SevenNet-0 (machine-learned potential) predicts that the (101) face of Mn8Co in I4/mmm, tetragonal (9.4-Å-thick slab) has an E_surf of 2.33 J m-2.

PBEsol predicts that a neutral S vacancy (next to 1 Ca and 5 Sr) in Sr4CaS5 in I4/mmm (30-atom cell) has a calculated largest gap near E_F of 1.601 eV and a calculated highest occupied to lowest unoccupied eigenvalue gap of 0.000 eV.